First-principles data

We ran LDA against the same mixture relaxed again on monoclinic Sc6Zr2O (C2/m, #12) (compare: mixture) and found that its LDA energy relative to the mixture of competing phases is 11 meV per atom.
We ran LDA against the same mixture relaxed again on hexagonal magnesium boron nitride (Mg3BN3) (P6_3/mmc, #194) (compare: mixture) and found that its LDA energy relative to the mixture of competing phases is 73 meV per atom.
When orthorhombic Ce4Ni3Pt (Pmm2, #25) (compare: mixture) is calculated with LDA against the same mixture relaxed again, the LDA energy relative to the mixture of competing phases is 184 meV per atom.
We ran LDA against the same mixture relaxed again on monoclinic Y2O2(O2) (C2/m, #12) (compare: mixture) and found that its LDA energy relative to the mixture of competing phases is -31 meV per atom.
When trigonal Li3Ni4Ge2 (P-3m1, #164) (compare: mixture) is calculated with LDA against the same mixture relaxed again, the LDA energy relative to the mixture of competing phases is 11 meV per atom.
When tetragonal Pd5Cd2Tl (I4/mmm, #139) (compare: mixture) is calculated with LDA against the same mixture relaxed again, the LDA energy relative to the mixture of competing phases is 6 meV per atom.
When tetragonal LaMgGeSi (I4_1/amd, #141) (compare: mixture) is calculated with LDA against the same mixture relaxed again, the LDA energy relative to the mixture of competing phases is -41 meV per atom.
When tetragonal NbNi6Te2 (I4mm, #107) (compare: mixture) is calculated with LDA against the same mixture relaxed again, the LDA energy relative to the mixture of competing phases is -15 meV per atom.
When tetragonal YNi2Ge3 (I4/mmm, #139) (compare: mixture) is calculated with LDA against the same mixture relaxed again, the LDA energy relative to the mixture of competing phases is -16 meV per atom.
We ran LDA against the same mixture relaxed again on tetragonal CaCu9Ga2 (I4_1/amd, #141) (compare: mixture) and found that its LDA energy relative to the mixture of competing phases is 22 meV per atom.
We ran LDA against the same mixture relaxed again on tetragonal Zr4CuP (P4/mcc, #124) (compare: mixture) and found that its LDA energy relative to the mixture of competing phases is 63 meV per atom.
When tetragonal Ni8Si (I4/mmm, #139) (compare: mixture) is calculated with LDA against the same mixture relaxed again, the LDA energy relative to the mixture of competing phases is 15 meV per atom.
We ran LDA against the same mixture relaxed again on hexagonal GaZr4N3 (P6_3/mmc, #194) (compare: mixture) and found that its LDA energy relative to the mixture of competing phases is 10 meV per atom.
When cubic Y4Si3 (I-43d, #220) (compare: mixture) is calculated with LDA against the same mixture relaxed again, the LDA energy relative to the mixture of competing phases is 45 meV per atom.
When TaGe2 (P6222) (compare: mixture) is calculated with LDA against the same mixture relaxed again, the LDA energy relative to the mixture of competing phases is -89 meV per atom.
When monoclinic Ag17In9 (Cm, #8) (compare: mixture) is calculated with LDA against the same mixture relaxed again, the LDA energy relative to the mixture of competing phases is 2 meV per atom.